{"compound": "GaAlSb2", "space_group": "P3m1, No. 156", "system": "[11-20] axis strained uniaxially by +1.5%", "method": "PBE+D3", "m_e* [m0]": 0.04}
{"compound": "K2Se3", "space_group": "Cmc21, No. 36", "system": "(010) plane strained biaxially by -3%", "method": "DFT (PBE)", "m_e* [m0]": 0.54}
{"compound": "Na2NdBiSb", "space_group": "P4/nmm, No. 129", "method": "PET-OMat-S (machine-learned potential)", "lowest zone-center optical phonon frequency (negative if imaginary) [cm⁻¹]": -32.47}
{"compound": "MgFeO2", "space_group": "Pmmm", "system": "+1% biaxial strain in the (001) plane, other dimensions held", "method": "DFT-LDA", "magnetic moment [Bohr magnetons per atom]": 0.0}
{"compound": "Mo2Ru3Ag3", "space_group": "Amm2, No. 38", "method": "DFT (PBE)", "remark": "doubtful: it includes the strain energy of another functional's geometry", "formation enthalpy [eV/atom]": 0.4}
{"compound": "Ti4MoC5", "space_group": "R-3m, No. 166", "system": "[0001] axis strained uniaxially by +1.5%", "method": "SCAN", "DOS within ~0.2 eV of E_F [states/eV per atom]": 0.212}
{"compound": "Ti3Nb3C4", "space_group": "P-3m1, No. 164", "system": "P = 2.5 GPa", "method": "r2SCAN meta-GGA", "relative change in volume ΔV/V_0 [%]": -1.321}
{"compound": "SiO2", "space_group": "Ima2, No. 46", "system": "[100] axis strained uniaxially by -1%", "method": "DFT (PBEsol)", "longest O–neighbour distance in the first coordination sphere [Å]": 1.623}